DFT results

Mg2CoBr6 [#162], 2D sheet, 2 layers
functional: BEEF-vdW
CBM depth below vacuum: 5.99 eV

Mg4La2PtPd [#38], (010)-oriented surface, 8.5 Å film
functional: HISS
DOS within ~0.2 eV of E_F: 0.624 states/eV per atom

ordered In0.6Ga0.4As [#5], (100)-oriented surface, 9.4 Å film
functional: r²SCAN
remark: doubtful: the cells may differ in a second way, such as a distortion that only some of them made, so their differences needn't come from the stated change
IP: 5.09 eV

RbKMgH4 [#107], (100)-oriented surface, 4.1 Å film
functional: HSE06
CBM depth below vacuum: 0.65 eV

tetragonal scheelite BiVO4, Ag on the Bi site, 1 in 4
functional: r²SCAN
substitutional energy: 5.04 eV

Cs2SnBr4I2 [#139]
functional: rSCAN
remark: doubtful
direction-averaged hole mass m_h (harmonic mean): 1.128 m₀

La3IrPt2 [C2/m], Ag substituting for Pt (site 2 of 2), 1 in 12
functional: PET-OMat-S (machine-learned potential)
substitutional energy: 2.00 eV

TaCo2Ni [#123], neutral antisite Ta on the Ni sublattice, 32-atom cell, from the pure elements
functional: r²SCAN
formation enthalpy: 2.05 eV

ordered InAs0.5Sb0.5 [#1], neutral Sb-site vacancy (site 1 of 2), 32-atom cell, from the pure elements
functional: PET-OMat-S (machine-learned potential)
formation enthalpy: 1.86 eV

LiPrGe [#189]
functional: MS0
maximum site-projected spin moment: 1.939 μ_B

MgCu2SiS2Se2 [Fmm2]
functional: HSE06
lattice parameter a: 7.803 Å
b: 7.865 Å
c: 10.64 Å
ρ_calc: 4.083 g/cm^3
mean nearest-neighbour distance: 2.264 Å
mean bond length at the Se site for 4-fold coordination: 2.433 Å

TiMo8 [#12]
functional: N12
remark: doubtful: it includes the strain energy of another functional's geometry
heat of formation: -0.08 eV/atom

AuBi2Te [R-3m], neutral Au-on-Bi antisite, 28-atom cell, from the pure elements
functional: MACE-MPA-0 (machine-learned potential)
formation enthalpy: 0.62 eV

Ti10B3C3Si4 [#10]
functional: rMS-RPBEl
DOS within ~0.4 eV of E_F: 0.317 states/eV per atom

Ti2NAs [#160]
functional: GGA-PBEsol
heat of formation: -1.41 eV/atom

Nb2W3Si3C8 [#156]
functional: r²SCAN
lattice parameter a: 3.176 Å
c: 22.41 Å

CaGa2SiN4 [#121], (100)-oriented surface, 4.9 Å film
functional: HISS+SOC
IP: 5.92 eV

CuAu5Sn4 [#79], (110)-oriented surface, 17.8 Å film
functional: HSE06
vacuum work function: 4.34 eV

CuGe2As3 [#44], (010)-oriented surface, 5.9 Å film
functional: LDA
calculated bandgap: 0.00 eV

ZrSeHI [R3m], sheet, 2 layers
functional: HSE12s
calculated bandgap: 0.95 eV

LaTe2S [Cmcm]
functional: HSE06+D3(BJ)
DOS within ~0.2 eV of E_F: 0.142 states/eV per atom

Ca3SiO5 [#186], neutral Si-site vacancy, 36-atom cell
functional: HSE06
calculated maximum bandgap in the neighbourhood of the Fermi energy: 1.888 eV
calculated energy gap between occupied and unoccupied states: 1.561 eV
maximum site-projected spin moment: 0.790 μ_B

ordered Sr0.125Ca0.875 [#225], Zr on the Sr site, 1 in 4
functional: HSE12
DOS within ~0.4 eV of E_F: 0.893 states/eV per atom

In2Sn7 [#162], (10-10)-oriented surface, 19.7 Å film
functional: HSE06
vacuum work function: 3.98 eV

Y4Pt6ZnPdCd4 [Cm]
functional: HSE06
remark: doubtful: it includes the strain energy of another functional's geometry
mixing enthalpy with respect to P3m1 Y2Pt3PdCd2 and P3m1 Y2Pt3ZnCd2: -0.970 meV atom⁻¹

Au3In2Sn, (010)-cut slab, about 8 Å thick (on the ordered crystal's own axes), with Sb for the outermost In
functional: HSE06
calculated bandgap: 0.00 eV

Ti2TaCo3 [#123]
functional: AM05
DOS within ~0.4 eV of E_F: 1.028 states/eV per atom

SrPtGa6 [P4/mmm], neutral Pt vacancy, 32-atom cell
functional: WC
DOS within ~0.4 eV of E_F: 0.301 states/eV per atom

Pt13Ni3 [#38], Au on the Ni site (next to 2 Ni and 10 Pt), 1 in 6
functional: GGA-PBEsol
lattice parameter a: 7.718 Å
b: 7.743 Å
c: 7.752 Å
average bond length at the dopant site (12 nearest neighbors): 2.771 Å
change in average atomic volume: 1.269 %

SrLaZn2Si2 [P-3m1]
functional: WC
remark: without LO-TO splitting
highest-frequency Γ mode without LO–TO splitting: 334 1/cm

TiRu6Si5 [#65], (010)-oriented surface, 6.2 Å film
functional: r²SCAN
E_surf: 1.82 J/m^2

La2PbI2 [#164]
functional: SevenNet-l3i5+D3(BJ) (machine-learned potential)
remark: without LO-TO splitting
highest-frequency Γ mode without LO–TO splitting: 127 1/cm